OsNiNb(0 1 3) [Pnma], treated as non-magnetic
functional: DFT-r2SCAN
surface energy per unit area: 2.56 J/m2